crystal & symmetry & method & mean atomic volume [A^3/atom] \\
\hline
triclinic Ba₇PbAs₁₆S₃₂ & P1, triclinic & HSEsol & 26.1 \\
WGa26As27 & F-43m & DFT (r2SCAN) & 22.8 \\
triclinic Rb₇Na₄Ce₄SnF₂₄ & P1, triclinic & r²SCAN+U & 18.4 \\
hexagonal Th₂ReAl₃ & P6₃/mmc, hexagonal & r²SCAN+rVV10 & 20.4 \\
rhombohedral Ba₂Co₃O₈ & R3̄m, rhombohedral & DFT (r2SCAN) & 13.2 \\
hexagonal HfPtAl & P6̄2m, hexagonal & DFT (r2SCAN) & 17.4 \\
rhombohedral Na₂CaSi₄ & R3̄m, rhombohedral & DFT (r2SCAN) & 24.5 \\
orthorhombic Ba₃Pd₄Bi₄ & Immm, orthorhombic & r²SCAN+rVV10 & 27.2 \\